Simulation summary

- CuAg [R-3m], Ni-for-Cu substitution (site 2 of 3), Ni doping level: 20%: r²SCAN (remark: doubtful: two programs disagree under PBEsol) c-axis length 65.66 Å
- BiMoF6 [R-3]: r²SCAN c-axis length 15.50 Å
- Pb3O4 [Pbam], Tl-for-Pb substitution (site 1 of 2), Tl doping level: 16.7%: r²SCAN c-axis length 3.477 Å, mean distance between the dopant and its 6 nearest neighbours 2.290 Å, volume change per atom -1.523 %
- YGe2TaO8 [I-4m2], S substituting for O (site 1 of 2), 12.5% S: PBEsol c-axis length 6.348 Å, ⟨dNN⟩ at the dopant site 2.090 Å, volume change per atom 9.872 %
- Al2Pd5Y [Fmmm]: r²SCAN c-axis length 14.89 Å
- Ta2TiHfGe2 [I4mm], Pb-for-Ta substitution, sublattice concentration 1/10: r²SCAN c-axis length 14.50 Å, mean distance between the dopant and its 12 nearest neighbours 2.956 Å, volume change per atom 1.540 %
- Ga3Ni4Hf [P4/mmm]: r²SCAN (remark: doubtful: two programs disagree under PBEsol) c-axis length 5.933 Å
- AlCuCl4 [I-4], Ge-for-Al substitution, sublattice concentration 1/5: PBEsol c-axis length 10.00 Å, mean distance between the dopant and its 4 nearest neighbours 2.382 Å, volume change per atom 3.195 %